First-principles data

substitutional Ag at a site 1.2 Å below the Cu(110) surface by rev-vdW-DF2 => height of Ag above the clean surface's top atoms -0.94 Å, displacement of Ag from the lattice site 0.22 Å, distance from Ag to the nearest Cu 2.58 Å, Bader charge of Ag -0.17 e, largest displacement of a host atom 0.19 Å